First-principles data

Crystal & Case & Functional & Remark & Result \\
\hline
GaN(0001) with 3/4 ML OH and 1/4 ML H$_2$O on the top-layer Ga atoms & reaction O-H* + MoO2Cl2 → O-MoOCl2(OH)*, lateral cell area 1.05 nm², under 10 Pa of gas & transition-state theory on optB88-vdW//r2SCAN+rVV10 & r2SCAN+rVV10 missed its lab check on sticking probabilities; includes a rearrangement of the surface; other bonds change too; the polar slab has an unscreened field; the slab has a lower form; with estimated vibrations & log10 of the first-order rate constant for reaction of the adsorbed species, in s⁻¹, at 250 °C 6.8 \\
clean TiN(100) & reaction Ru(tmm)(CO)3 → Ru(tmm)(CO)2* + CO* (Ru(tmm)(CO)3 = tricarbonyl(trimethylenemethane)ruthenium) at a full inhibitor layer of CF3C2H4SH (bound by CF3C2H4SH → C3H4SF3* + ½ H2; 5.6 per nm²), lateral cell area 1.78 nm², under 10 Pa of gas & transition-state theory on rev-vdW-DF2//r2SCAN+rVV10 & not checked against measurements; from a constrained structure, not a true saddle; the final products' energy is unknown; with estimated vibrations & log₁₀ of the net reaction rate per surface site (s⁻¹) at 150 °C, side reactions ignored -104.9; log₁₀ of the net reaction rate per surface site (s⁻¹) at 250 °C, side reactions ignored -85.3; log₁₀ of the net reaction rate per surface site (s⁻¹) at 350 °C, side reactions ignored -72.0 \\
Si(100)-(2×1) surface with one NH$_2$ and one H per dimer and all NH$_2$ groups aligned on one side of the row & reaction [C4H9S]* + Ru(EtCp)2 → EtCp* + [C4H9S]Ru(EtCp) (Ru(EtCp)2 = bis(ethylcyclopentadienyl)ruthenium) at a full inhibitor layer of butanethiol (bound by BuSH + NH2* → C4H9S* + NH3; 3.4 per nm²), lateral cell area 1.18 nm², under 10 Pa of gas & transition-state theory on optB88-vdW//r2SCAN+rVV10 & not checked against measurements; from a constrained structure, not a true saddle; the final products' energy is unknown; with estimated vibrations & log₁₀ of the net reaction rate per surface site (s⁻¹) at 150 °C, side reactions ignored -51.4; log₁₀ of the net reaction rate per surface site (s⁻¹) at 250 °C, side reactions ignored -42.3; log₁₀ of the net reaction rate per surface site (s⁻¹) at 350 °C, side reactions ignored -36.0 \\
hydroxylated rutile SnO2(110), with 4.7 terminal OH and 4.7 bridging OH per nm² & tricarbonyl(trimethylenemethane)ruthenium adsorbed on a full inhibitor layer of (dimethylamino)trimethylsilane (bound by SiMe3(NMe2) + H* → SiC3H9* + C2H7N; 2.3 per nm²), 1.29 nm² cell, gas at 10 Pa & transition-state theory on r2SCAN+rVV10 & not checked against measurements; sensitive to the slab's thickness; with estimated vibrations & common logarithm of the fraction of sites occupied by the intact molecule at equilibrium at 250 °C, disregarding reactions -10.6 \\
α-cristobalite SiO$_2$(101) slab with 4.9 Si-H terminations per nm² of surface & reaction Si-H* + Hf(MeCp)2Me(OMe) → Si-OMe* + HfH(MeCp)2Me (Hf(MeCp)2Me(OMe) = methoxo(methyl)bis(methylcyclopentadienyl)hafnium), surface cell area 1.63 nm² & HSE06-D3(BJ)//r2SCAN+rVV10 & r2SCAN+rVV10 missed its lab check on barriers; a lower path may exist & activation barrier relative to the adsorbed state 1.12 eV; saddle-point energy relative to the isolated reactants 0.34 eV \\
amorphous HfO$_2$ surface with an OH density of 6.7 nm⁻² & reaction O-H* + HfCp(OMe)3 → O-Hf(C5H5)(OMe)2* + MeOH (HfCp(OMe)3 = (cyclopentadienyl)trimethoxohafnium) at a full inhibitor layer of butanethiol (bound by BuSH + OH* → C4H9S* + H2O; 3.3 per nm²), surface cell area 1.19 nm² & optB88-vdW//r2SCAN+rVV10 & not checked against measurements; a surface atom is drawn up, over an unknown barrier; an unconfirmed saddle; one patch of a glass that a learned potential made & saddle-point energy relative to the isolated reactants 0.04 eV; activation barrier relative to the adsorbed state 1.00 eV; inhibitor-induced shift in transition-state energy (inhibited minus uninhibited surface, each at its best site) 1.90 eV \\
bare W(110) & reaction Hf(OtBu)4 → C16H35HfO4* + H* (by C-H scission; Hf(OtBu)4 = tetrakis(tert-butoxo)hafnium) at a full inhibitor layer of butanethiol (bound by BuSH → C4H9S* + ½ H2; 6.1 per nm²), less one molecule per cell,, 1.48 nm² cell, gas at 10 Pa & transition-state theory on rev-vdW-DF2//r2SCAN+rVV10 & not checked against measurements; assumes that the H is carried off; the reference layer relaxed to a lower form; with estimated vibrations & log₁₀ of the net reaction rate per surface site (s⁻¹) at 150 °C, side reactions ignored -32.7; log₁₀ of the net reaction rate per surface site (s⁻¹) at 250 °C, side reactions ignored -27.9; log₁₀ of the net reaction rate per surface site (s⁻¹) at 350 °C, side reactions ignored -24.5 \\
amorphous MoO3 with 4.1 OH per nm² (a model of molybdenum's native oxide) & H2 adsorbed on a full inhibitor layer of ethanol (bound by EtOH + OH* → C2H5O* + H2O; 3.4 per nm²), 1.46 nm² cell & ωB97M-V//r2SCAN+rVV10 & r2SCAN+rVV10 missed its lab check on layers' densities and losses; one patch of a glass that a learned potential made & molecular E$_{ads}$, negative for exothermic adsorption -0.18 eV \\